compound	system	theory	remark	ground-state Bader charge of Ga [e]	Bader atomic charge q(Ga) in the core-hole final state, hole charge counted [e]
clean (110) surface of GaAs	surface Ga atom (bonded to 3 As, and to Cl of the adsorbate; 0.2 Å below the adsorbate-free surface's top heavy atom) beside reacted SiH2Cl2 (split into ClH2Si (on As) and Cl (on Ga)), coverage = 0.74/nm2	r²SCAN on r²SCAN+rVV10 geometries	other products may be lower	0.95	0.95
pristine am-InGaZnO₄ surface	surface Ga atom (bonded to 3 O, and to Cl of the adsorbate; 1.1 Å below the adsorbate-free surface's top heavy atom) beside reacted Si2Cl6 (split into Cl5Si2 (on O and Zn) and Cl (on Ga)), coverage = 0.86/nm2	r²SCAN on r²SCAN+rVV10 geometries	one small patch, and a learned potential made the glass; other products may be lower	1.83	2.20